DFT results

Within r2SCAN molecular dynamics, the recoil ejection of Hf from the surface of hydroxylated monoclinic HfO2 (001) surface with a bridging-OH density of 7.6 nm⁻² (12.63 eV Hf recoil perpendicular to and away from the surface, site 1.70 Å below the outermost atom, 6 Hf–O surface bonds, cell area 1.06 nm², 0 K, one run) (remark: may be off, as the trajectory didn't conserve energy well) is found to have a gain in potential energy (at 14.8 fs) of 1.90 eV, a gain in potential energy (at 31.3 fs) of 3.97 eV, a gain in potential energy (at 50.8 fs) of 5.81 eV, a gain in potential energy (at 73.3 fs) of 7.24 eV, a gain in potential energy (at 103.3 fs) of 8.68 eV and a gain in potential energy (at 145.3 fs) of 8.91 eV.